compound & symmetry & case & method & remark & intrinsic resistivity at 300 K [uOhm cm] & measured \\
\hline
Zr2Ag & I4/mmm & - & r²SCAN & - & 25.3 & - \\
cubic intermetallic AuIn$_{2}$ & Fm-3m & +1% [001] uniaxial strain, lateral dimensions fixed & r²SCAN & - & 8.3 & unstrained AuIn2 (Fm-3m): resistivity = 6.3 μΩ cm (273 K) \\
Cu3Au-type PtCu$_{3}$ & - & at a pressure of 3 GPa & PBEsol & doubtful & 3.3 & PtCu3 (Pm-3m) at ambient pressure: resistivity = 2.7 μΩ cm (298 K, ordered, phonon part only) \\
fluorite-type CoSi2 & Fm-3m & +2% uniaxial strain along [110], other dimensions held & r²SCAN & - & 9.7 & unstrained CoSi2 (Fm-3m): resistivity = 15 μΩ cm (single crystal, 298 K, high residual resistivity from defects) \\